Crystal	Space group	Case	Theory	Remark	Result
vapor-phase oxidative addition (OA) step Ru(C6H6) + CH4 → RuH(C6H6)(CH3)	-	-	ωB97M-V//ωB97X-D3(BJ) (ωB97X-V for some structures)	spin-contaminated	Eckart tunneling factor at the highest transition state (100 °C, singlet path) 1.5; Eckart tunneling factor at the highest transition state (200 °C, singlet path) 1.3; Eckart tunneling factor at the highest transition state (300 °C, singlet path) 1.2; Eckart tunneling factor at the highest transition state (400 °C, singlet path) 1.1
amorphous In-Ga-Zn oxide (In:Ga:Zn = 1:1:2)	-	O atom (of a hydroxyl; neighbours Ga at 2.07 Å (which has 5 O), In at 2.12 Å (4 O); H at 0.979 Å; 0.98 Å from the defect) at interstitial H (charge +1; as a hydroxyl; nearest metals Ga at 2.5 Å, In at 2.6 Å, In at 2.7 Å, Ga at 2.9 Å and Zn at 3.0 Å), 1 eV broadening, energy scale calibrated to ZnO's measured peak	r2SCAN with a full core hole	such values missed their lab check; a learned potential made the glass	onset of the O K-edge absorption (where the cross-section reaches 0.25 Mb) 532.66 eV; centroid of the O K-edge absorption (over 528 to 548 eV) 539.12 eV; peak energy of the O K-edge absorption (1st of 2 peaks) 536.7 eV; peak energy of the O K-edge absorption (2nd of 2 peaks) 540.6 eV
cubic ruthenium silicide (RuSi)	Pm-3m, no. 221	Mo interstitial migration	optB86b-vdW on r2SCAN geometries	not checked against measurements; a lower path may be missing	migration barrier (in all three dimensions) 1.15 eV; solution energy at the highest saddle (against bulk Mo) 8.45 eV; migration barrier as a true interstitial, never resting on a host atom's site 0.40 eV
β-Ga2O3	C2/m	Al on Ga's site next to Be on Ga's site, charge 0, spin 1/2, on the Ga site with 4 O at a mean 1.84 Å and the Ga site with 6 O at a mean 2.00 Å, about C1 symmetry, nucleus: Ga with 6 O at 1.92 to 2.08 Å, 2.08 Å from the atom with the most spin, the lower in isotropic coupling's size of 2 such	DD-PBE0 on HSE06 geometries	the isotropic part lacks core polarization	isotropic ⁶⁹Ga hyperfine coupling a -51.3 MHz; axial ⁶⁹Ga hyperfine coupling b (A∥ = a + 2b) -0.92 MHz
β-Si3N4	P63/m, no. 176	Tc atom occupying a Si lattice site (Tc_{Si}), charge +2, spin 1/2, about Cs symmetry, nucleus: N with 2 Si at 1.78 to 1.81 Å and 1 Tc at 1.82 Å, 1.82 Å from the atom with the most spin, mean of 2 alike	PBEsol on HSE06 geometries	-	isotropic ¹⁴N hyperfine coupling a -2.87 MHz; axial ¹⁴N hyperfine coupling b (A∥ = a + 2b) 1.64 MHz; quadrupole coupling eQVzz/h of ¹⁴N 0.69 MHz; net spin on the atom (in its Voronoi cell) 0.022 electrons
adsorbate-free Pt(111) surface	-	ordered monolayer of the phosphonic acid C8H19O3P (R-PO(OH)2 → RPO3H* + ½ H2, R = octyl), 4.28 molecules per nm², 2 per cell	BEEF-vdW on rev-vdW-DF2 geometries	this kind of calculation missed its lab check; such changes were mostly too negative; includes a rearrangement of the surface	change in work function on coating -2.04 eV
6L WS2 stack with AbA BcB CaC BcB AbA BcB stacking	-	sites lettered from the bottom, anions in capitals	rev-vdW-DF2 with spin-orbit coupling	not checked against measurements	theoretical band gap 0.91 eV
c-In2O3	-	Rh atom occupying an In lattice site (Rh_{In}), on the In site with 6 O neighbours at a mean 2.18 Å, net spin 2 μB at charge +2 and 1 μB at charge +1	DD-r2SCAN	the carrier changes its orbital on the way; such barriers missed their lab check, and real ones can be far lower	classical capture barrier from the configuration-coordinate curves (electron capture at charge +2) 0.79 eV; Marcus capture barrier (electron capture at charge +2) 1.07 eV